Computed values

Within DFT (PBEsol), the (11-20) surface of Mo3MnGa2C2 (space group P3m1) (4.5 Å film) is found to have a vacuum work function of 4.15 eV. Neutral hydrogen in an interstitial position in Sr2SnSb2 (space group #127) (30-atom cell, from the pure elements) was studied in DFT (PBEsol) (remark: doubtful), where its formation enthalpy equals 0.10 eV.